At the r2SCAN+rVV10 level, H at an interstitial site near the interface between the WSe2 monolayer and its amorphous Al2O3 overlayer (0.4 Å inside 1L WSe2 from interface #2, 1 O neighbours at charge +1, 1 Al neighbours at charge -1) (remark: one site in one model; one charge is only metastable; includes a wider rearrangement of the stack; not converged with the cell's size; its depth differs with its charge; the same calculation in HSE06 missed its lab check) shows a transition level above valence band of monolayer WSe2 (+1/0) of 2.20 eV.
At the TASK level, W_Hf near the a-HfO2/monolayer WSe2 interface (2.7 Å from interface 1 in a-HfO2, coordinated by 7 O) (remark: one site in one model; one charge is only metastable; includes a wider rearrangement of the stack; not converged with the cell's size; the same calculation in HSE06 missed its lab check) shows a transition level above valence band of monolayer WSe2 (0/-1) of 2.07 eV and a transition level above valence band of monolayer WSe2 (-1/-2) of 1.89 eV.